First-principles data

compound  symmetry  case  functional  remark  result  measured
MgCrSi4O10  P4/ncc  -  HSE  -  computed VBM–CBM gap 4.42 eV  -
CoPtNi₃Al₅ intermetallic  #139  -  r²SCAN  -  formation enthalpy -0.73 eV atom⁻¹  -
elemental silicon-III  -  uniaxial [001] strain of +1.2%  GFN1-xTB (tight binding)  -  computed VBM–CBM gap 0.00 eV  unstrained Si (BC8, Ia-3): band gap = 0.03 eV (direct)
MgLa2NbO6  R-3  -  LAK  doubtful: a missing or small moment may come from starting with too little spin, or none  DOS near E_F (about ±0.2 eV) 0.436 states/eV per atom  -
V₈CrMo₃ intermetallic  #12  biaxial ε_∥ = +1.5%, (100) plane  r²SCAN  -  DOS near E_F (about ±0.4 eV) 1.172 states/eV per atom; strain-induced change in total energy 5.992 meV atom⁻¹; average in-plane stress (tensile positive) 3.998 GPa  -
M-niobia  #139  uniaxial [110] strain of -2%  HSE  -  conduction-band effective mass 0.52 m_e  unstrained Nb2O5 (phase not stated): electron mass = 3 m_e (density-of-states)
W₃VS₂Se₆  #187  -  r2SCAN+D3(BJ)  doubtful: it includes the strain energy of another functional's geometry  formation enthalpy -0.77 eV atom⁻¹  -
C₁₀H₁₂P₂O₄  #2  -  MACE-MPA-0+D3(BJ) (machine-learned potential)  -  cell volume per atom 10.6 Å³ per atom  -
Cu₃SbS₄  #215  -  r²SCAN  doubtful: the cells may differ in a second way, such as a distortion that only some of them made, so their differences needn't come from the stated change  minimum distance from S to its nearest neighbors 2.397 Å  -
ordered Y₂S₀.₅Te₂.₅  #12  -  r2SCAN-L  -  DOS near E_F (about ±0.2 eV) 0.164 states/eV per atom  -
CuIn5  P4/mmm  -4.5% biaxial strain in the (100) plane  PET-MAD-S 1.6 (machine-learned potential)  -  strain-induced change in total energy 10.40 meV atom⁻¹; average in-plane stress (tensile positive) -1.642 GPa  -
magnesium lanthanum oxide MgLa₃O  #221  -  r2SCAN+rVV10  -  DOS near E_F (about ±0.2 eV) 0.723 states/eV per atom  -
zinc lead selenide Zn₂PbSe₄  #82  with the lattice vectors of Zn₂SnSe₄  GW (G0W0@HSE06)  -  computed VBM–CBM gap 1.09 eV  -
TaNi₂Al₃ intermetallic  #123  -  PET-OMat-S (machine-learned potential)  -  C44 118.7 GPa; isotropic Poisson ratio (VRH) 0.295; polycrystalline longitudinal elastic wave velocity v_l 5.786 km/s; polycrystalline transverse sound velocity 3.117 km/s; Debye temperature derived from elastic moduli 434.4 K  -
ordered Ge₀.₅Si₀.₅C  #160  pressurized to 4.5 GPa  GFN1-xTB (tight binding)  -  computed VBM–CBM gap 0.00 eV  -
MgB₂GeO₆  #148  shear strain of +3% between the [1-100] and [0001] directions  r²SCAN  -  computed VBM–CBM gap 5.30 eV  -